First-principles data

WGd6O12 in R-3; r2SCAN+U; ΔE_f: -3.56 eV per atom [expt.: WGd6O12 (phase not stated): formation enthalpy = -6410.3 kJ/mol (298 K)]
BeB2O4 in Pna2_1; DFT (r2SCAN); ΔE_f: -2.67 eV per atom
CsNb3S6 in P-62m; DFT (r2SCAN); ΔE_f: -1.42 eV per atom
FeLa2BaS5 in I4/mcm; DFT-PBE; ΔE_f: -1.79 eV per atom
VMn2O4 in P-1; DFT (r2SCAN); ΔE_f: -2.28 eV per atom
Sn3RhCo2Hf3 in P-62m; DFT (r2SCAN); ΔE_f: -0.49 eV per atom
MnCaN2 in Fdd2; DFT (r2SCAN); ΔE_f: -0.79 eV per atom
LiHoC2N4 in Pbcn; r2SCAN+rVV10; ΔE_f: -0.91 eV per atom
CuYNa2Se3 in P6_3/mmc; hybrid DFT (HSE06); ΔE_f: -1.41 eV per atom
Na2SiAs2 in Ibam; DFT (r2SCAN); ΔE_f: -0.48 eV per atom
SnCuNb in P6_3/mmc, non-spin-polarized; DFT (r2SCAN); ΔE_f: 0.02 eV per atom
Ba4Co3O9 in Imm2; r2SCAN+U; ΔE_f: -2.11 eV per atom
Pb3SiO5 in P1; r2SCAN+rVV10; ΔE_f: -1.90 eV per atom
Ca2MnOsO6 in P21/c; DFT (r2SCAN); ΔE_f: -2.33 eV per atom
U2BC in C2/m; DFT (r2SCAN); ΔE_f: -0.34 eV per atom
trigonal tellurium; DFT-PBE; ΔE_f: 0.00 eV per atom [expt.: Te (amorphous): formation enthalpy = 2.7 kcal/mol (298 K, relative to crystalline Te)]
MoP3 in P21/m, no spin; DFT (r2SCAN); ΔE_f: -0.31 eV per atom
CuCd2AlSe4 in I-42m; r2SCANh; ΔE_f: -0.80 eV per atom
tetragonal platinum(II) oxide; rev-vdW-DF2; ΔE_f: -0.34 eV per atom [expt.: formation enthalpy = -71.6 kJ/mol (298 K)]
Ti3RbO5N in C2/m; r2SCAN+rVV10; ΔE_f: -2.91 eV per atom
Fe2YSi2 in I4/mmm, non-spin-polarized; DFT (r2SCAN); ΔE_f: -0.49 eV per atom
potassium hexafluorocuprate(III) in P2_1/c; DFT (r2SCAN); ΔE_f: -2.57 eV per atom
Ta2ScB6 in R-3m; DFT-PBE; ΔE_f: -0.85 eV per atom
PbKF3 in R3c; DFT (r2SCAN); ΔE_f: -2.70 eV per atom